Computed values

RuTiW₄Ta₄ in P1̄ was studied in rev-vdW-DF2, where its computed energy band gap equals 0.0 eV.
zinc aluminum selenide in P4̄2m was studied in DFT (r2SCAN), where its frequency of the lowest Γ-point optical mode (negative values denote imaginary frequencies) equals 87.41 1/cm, its average high-frequency dielectric constant equals 5.690, its directionally averaged long-wavelength refractive index equals 2.385 and its refractive index difference n_e − n_o equals 0.003.
RbCsBr₂F₂ in I4mm (under an applied pressure of 2 GPa) was studied in DFT (r2SCAN), where its mean atomic volume equals 27 Å3/atom.
ordered Al₀.₂₅Ga₀.₇₅O in C2 was studied in DFT-LDA (remark: doubtful: it includes the strain energy of another functional's geometry), where its enthalpy of mixing ΔH_mix from the Immm end members GaO and AlO equals -24.99 meV atom⁻¹.
Within r²SCAN+D3(BJ), SrGa2O4 in P21 is found to have a total (electronic + ionic) dielectric constant of 9. Measurements on SrGa2O4 (P21/c) find a static permittivity of 9.2 (ceramic, microwave frequency, sintered at 1275 C).
Within LAK, Ti3In in P4/mmm is found to have a density of states N(E) averaged over approximately E_F ± 0.2 eV of 0.833 states/eV per atom and an average band velocity magnitude at E_F of 2.797 10⁵ m/s.
Within PBEsol+D3, B₄CO₄ in I4̄ is found to have a computed smallest direct gap of 5.623 eV.
Within LDA+U, SnNi₄SiO₈ in F4̄3m (under an applied pressure of 8 GPa) is found to have a net spin moment of 0.6 μB/atom.
Within DFT (r2SCAN), AgSeO₃ in P2₁/m is found to have a mean atomic volume of 12 Å3/atom.
Within MACE-MPA-0 (machine-learned potential), palmierite-type Ba3Nb2O8 in R-3m is found to have an E_form of -3.0 eV atom⁻¹.
MnZrO3 in R-3 was studied in BLYP (remark: doubtful: it includes the strain energy of another functional's geometry), where its E_form equals -2.8 eV atom⁻¹.
IrCoNbSi₂ in I4̄m2 was studied in WC (remark: doubtful: it includes the strain energy of another functional's geometry), where its E_form equals -0.6 eV atom⁻¹.
Y2Zn2AsSbO2 in P4mm was studied in DFT (r2SCAN), where its computed energy band gap equals 0.9 eV.
Zn₂Pt₃NiLa₄ in Cm was studied in DFT (r2SCAN), where its K_0 equals 91 GPa.
In3Sc2Au2Zn in P-4m2 was studied in DFT (PBEsol), where its frequency of the lowest Γ-point optical mode (negative values denote imaginary frequencies) equals 52.03 1/cm.
Within DFT (PBEsol), ZnCd₂MgSSe₃ in Pm is found to have a K_0 of 54 GPa.